Simulation summary

- InGaAl2N4 (P-42m), +2.4% biaxial strain in the (110) plane: r2SCAN meta-GGA ε⊥ (normal to the (110) plane) -1.265 %
- Ti3Pd5 (P4/mmm), -1.6% biaxial strain in the (110) plane: r2SCAN meta-GGA ε⊥ (normal to the (110) plane) 1.266 %
- tetragonal SiS₂, (110) plane strained biaxially by +1.6%: r2SCAN meta-GGA ε⊥ (normal to the (110) plane) -1.354 %
- tetragonal SrC₂ (I4/mmm), (110) plane strained biaxially by +1.2%: HSE06 hybrid DFT ε⊥ (normal to the (110) plane) -0.450 %
- As1 Ba1 Br1 Mg1 (P4/nmm), (110) plane strained biaxially by -2%: r2SCAN meta-GGA ε⊥ (normal to the (110) plane) 1.109 %
- ε-Ti₂N, (110) plane strained biaxially by -1%: DFT (PBEsol) ε⊥ (normal to the (110) plane) 0.496 %
- D022 NbPd₃, (110) plane strained biaxially by -0.5%: r2SCAN meta-GGA ε⊥ (normal to the (110) plane) 0.411 %
- beta-cristobalite SiO2 (I-42d), +1.5% biaxial strain in the (110) plane: HSE06 hybrid DFT ε⊥ (normal to the (110) plane) -0.322 %
- Cd1 Hg2 Te4 Zn1 (P-4m2), (110) plane strained biaxially by +2%: HSE06 hybrid DFT ε⊥ (normal to the (110) plane) -2.517 %
- O10 Sr4 Ti3 (I4/mmm), (110) plane strained biaxially by -0.8%: r2SCAN meta-GGA ε⊥ (normal to the (110) plane) 0.494 %
- Br3 Cs1 Pb1 (I4/mcm), (110) plane strained biaxially by -0.8%: r2SCAN meta-GGA ε⊥ (normal to the (110) plane) 0.470 %
- MoSi2-type Ti2Pd (I4/mmm), +0.75% biaxial strain in the (110) plane: r2SCAN meta-GGA ε⊥ (normal to the (110) plane) -0.712 %